DFT results

monoclinic Cu₂(SeH)Se (C2/m, No. 12) | r²SCAN+rVV10 | interband imaginary permittivity ε″ at 3 eV: 3.5 | interband imaginary permittivity ε″ at 5 eV: 5.7
hexagonal CaAg₃Ga₂ (P6/mmm, No. 191) | DFT-r2SCAN | interband imaginary permittivity ε″ at 0.5 eV: 64 | interband imaginary permittivity ε″ at 0.75 eV: 65 | interband imaginary permittivity ε″ at 1 eV: 44 | interband imaginary permittivity ε″ at 1.25 eV: 21 | interband imaginary permittivity ε″ at 1.5 eV: 17 | interband imaginary permittivity ε″ at 2 eV: 15
trigonal FePd₂ (P3̄m1, No. 164) | DFT-r2SCAN | interband imaginary permittivity ε″ at 3 eV: 15 | interband imaginary permittivity ε″ at 5 eV: 5.0
hexagonal YNi₂Pt₃ (P6/mmm, No. 191) | DFT-r2SCAN | interband imaginary permittivity ε″ at 0.5 eV: 66 | interband imaginary permittivity ε″ at 0.75 eV: 73 | interband imaginary permittivity ε″ at 1 eV: 51 | interband imaginary permittivity ε″ at 1.25 eV: 42 | interband imaginary permittivity ε″ at 1.5 eV: 31 | interband imaginary permittivity ε″ at 2 eV: 19
Sc2Au3 (I4/mmm) | DFT-r2SCAN | interband imaginary permittivity ε″ at 3 eV: 13 | interband imaginary permittivity ε″ at 5 eV: 10
tetragonal AgAu₅Si (P4/mmm, No. 123) | DFT-r2SCAN | interband imaginary permittivity ε″ at 0.5 eV: 79 | interband imaginary permittivity ε″ at 0.75 eV: 42 | interband imaginary permittivity ε″ at 1 eV: 23 | interband imaginary permittivity ε″ at 1.25 eV: 20 | interband imaginary permittivity ε″ at 1.5 eV: 17 | interband imaginary permittivity ε″ at 2 eV: 10
Ti5Rh2In4 (Pbam) | DFT-r2SCAN | interband imaginary permittivity ε″ at 0.5 eV: 69 | interband imaginary permittivity ε″ at 0.75 eV: 53 | interband imaginary permittivity ε″ at 1 eV: 43 | interband imaginary permittivity ε″ at 1.25 eV: 33 | interband imaginary permittivity ε″ at 1.5 eV: 29 | interband imaginary permittivity ε″ at 2 eV: 22
Mg2Ag5Ga (Pbam) | DFT-r2SCAN | interband imaginary permittivity ε″ at 3 eV: 6.8 | interband imaginary permittivity ε″ at 5 eV: 3.0
tetragonal BaLaIr₄Ge₄ (P4/mmm, No. 123) | DFT-r2SCAN | interband imaginary permittivity ε″ at 0.5 eV: 14 | interband imaginary permittivity ε″ at 0.75 eV: 14 | interband imaginary permittivity ε″ at 1 eV: 17 | interband imaginary permittivity ε″ at 1.25 eV: 18 | interband imaginary permittivity ε″ at 1.5 eV: 20 | interband imaginary permittivity ε″ at 2 eV: 14
rhombohedral BaMg₂Au₂Sn₂ (R3̄m, No. 166) | DFT-r2SCAN | interband imaginary permittivity ε″ at 3 eV: 17 | interband imaginary permittivity ε″ at 5 eV: 4.3
triclinic Ag₅Al₄ (P1̄, No. 2) | DFT-r2SCAN | interband imaginary permittivity ε″ at 0.5 eV: 52 | interband imaginary permittivity ε″ at 0.75 eV: 35 | interband imaginary permittivity ε″ at 1 eV: 33 | interband imaginary permittivity ε″ at 1.25 eV: 40 | interband imaginary permittivity ε″ at 1.5 eV: 46 | interband imaginary permittivity ε″ at 2 eV: 29
hexagonal CoNi₆Cu₂ (P6̄m2, No. 187) | DFT-r2SCAN | interband imaginary permittivity ε″ at 0.5 eV: 75 | interband imaginary permittivity ε″ at 0.75 eV: 47 | interband imaginary permittivity ε″ at 1 eV: 34 | interband imaginary permittivity ε″ at 1.25 eV: 31 | interband imaginary permittivity ε″ at 1.5 eV: 29 | interband imaginary permittivity ε″ at 2 eV: 21
Sr5Zn5Ga2 (C2/m) | DFT-r2SCAN | interband imaginary permittivity ε″ at 3 eV: 6.7 | interband imaginary permittivity ε″ at 5 eV: 3.2
trigonal YbTc₂O₈ (P3̄m1, No. 164) | r²SCAN+rVV10 | interband imaginary permittivity ε″ at 3 eV: 1.6 | interband imaginary permittivity ε″ at 5 eV: 3.6
tetragonal MgPt₅P (P4/mmm, No. 123) | DFT-r2SCAN | interband imaginary permittivity ε″ at 3 eV: 16 | interband imaginary permittivity ε″ at 5 eV: 6.8
Y4Ru2CuZn (R-3m) | DFT-r2SCAN | interband imaginary permittivity ε″ at 3 eV: 9.0 | interband imaginary permittivity ε″ at 5 eV: 11
orthorhombic MgIrSb (Pnma, No. 62) | DFT-r2SCAN | interband imaginary permittivity ε″ at 3 eV: 11 | interband imaginary permittivity ε″ at 5 eV: 8.1
monoclinic Ba₃Ag₂In₃ (C2/m, No. 12) | DFT-r2SCAN | interband imaginary permittivity ε″ at 0.5 eV: 71 | interband imaginary permittivity ε″ at 0.75 eV: 47 | interband imaginary permittivity ε″ at 1 eV: 31 | interband imaginary permittivity ε″ at 1.25 eV: 25 | interband imaginary permittivity ε″ at 1.5 eV: 17 | interband imaginary permittivity ε″ at 2 eV: 11
NbPd5Zn (P4/mmm) | DFT-r2SCAN | interband imaginary permittivity ε″ at 3 eV: 25 | interband imaginary permittivity ε″ at 5 eV: 7.2
tetragonal LaPt₂CuZn (I4̄m2, No. 119) | DFT-r2SCAN | interband imaginary permittivity ε″ at 3 eV: 15 | interband imaginary permittivity ε″ at 5 eV: 6.3
orthorhombic NbNiRh (Amm2, No. 38) | DFT-r2SCAN | interband imaginary permittivity ε″ at 3 eV: 29 | interband imaginary permittivity ε″ at 5 eV: 11
ScZrCS (P-6m2) | DFT-r2SCAN | interband imaginary permittivity ε″ at 0.5 eV: 0.05 | interband imaginary permittivity ε″ at 0.75 eV: 0.03 | interband imaginary permittivity ε″ at 1 eV: 1.3 | interband imaginary permittivity ε″ at 1.25 eV: 6.2 | interband imaginary permittivity ε″ at 1.5 eV: 9.8 | interband imaginary permittivity ε″ at 2 eV: 9.5
cubic RhInBi (F4̄3m, No. 216) | DFT-r2SCAN | interband imaginary permittivity ε″ at 3 eV: 7.5 | interband imaginary permittivity ε″ at 5 eV: 12
cubic TaVCrRu (F4̄3m, No. 216) | DFT-r2SCAN | interband imaginary permittivity ε″ at 3 eV: 22 | interband imaginary permittivity ε″ at 5 eV: 17